{"compound": "Ru contact on CdSe (101̄0)", "method": "DFT-r2SCAN", "interface energy [J/m²]": 1.53}
{"compound": "ZrSi₂ contact on Si (110)", "method": "DFT-r2SCAN", "interface energy [J/m²]": 1.32}
{"compound": "Pd₂Si contact on BeTe (110)", "method": "DFT-r2SCAN", "interface energy [J/m²]": 1.21}
{"compound": "Sb contact on CdS (0001)", "method": "DFT-r2SCAN", "interface energy [J/m²]": 0.531}
{"compound": "Li on Ge(111)", "method": "DFT-r2SCAN", "interface energy [J/m²]": -1.50}
{"compound": "PtSi contact on InGaAs₂ (001)", "method": "DFT-r2SCAN", "interface energy [J/m²]": 0.776}
{"compound": "HfSi contact on BeTe (001)", "method": "DFT-r2SCAN", "interface energy [J/m²]": 1.35}
{"compound": "Os contact on InGaAs₂ (110)", "method": "DFT-r2SCAN", "interface energy [J/m²]": 1.49}
{"compound": "ZrGe₂ contact on InAs (110)", "method": "DFT-r2SCAN", "interface energy [J/m²]": 0.180}
{"compound": "Ir contact on InGaAs₂ (001)", "method": "DFT-r2SCAN", "interface energy [J/m²]": 1.10}
{"compound": "PtSi contact on In₂AsP (001)", "method": "DFT-r2SCAN", "interface energy [J/m²]": 0.686}
{"compound": "Al contact on InP (110)", "method": "DFT-r2SCAN", "interface energy [J/m²]": 0.412}
{"compound": "Ir₂Si contact on SiGe (001)", "method": "DFT-r2SCAN", "interface energy [J/m²]": 0.0915}
{"compound": "Mo contact on GaAs (110)", "method": "DFT-r2SCAN", "interface energy [J/m²]": 1.29}
{"compound": "Sc contact on BP (110)", "method": "DFT-r2SCAN", "interface energy [J/m²]": -2.26}
{"compound": "LaSi₂ contact on GaP (110)", "method": "DFT-r2SCAN", "interface energy [J/m²]": 0.525}
{"compound": "PtSi contact on Si (110)", "method": "DFT-r2SCAN", "interface energy [J/m²]": 0.776}
{"compound": "interphase boundary between Cu and Pb", "method": "DFT-r2SCAN", "interfacial energy [J/m²]": 0.447, "ideal work of adhesion [J/m²]": 1.42}
{"compound": "YAs on ZnTe(001)", "method": "DFT-r2SCAN", "interface energy [J/m²]": 0.259}
{"compound": "Ca contact on ZnSe (001)", "method": "DFT-r2SCAN", "interface energy [J/m²]": -4.62}
{"compound": "NbB2 on AlSb(001)", "method": "DFT-r2SCAN", "interface energy [J/m²]": 1.50}
{"compound": "Ni₂Si contact on BeTe (110)", "method": "DFT-r2SCAN", "interface energy [J/m²]": 1.71}
{"compound": "ErAs on CdSe(000-1)", "method": "DFT-r2SCAN", "interface energy [J/m²]": -0.742}
{"compound": "ZrC contact on ZnS (110)", "method": "DFT-r2SCAN", "interface energy [J/m²]": 0.599}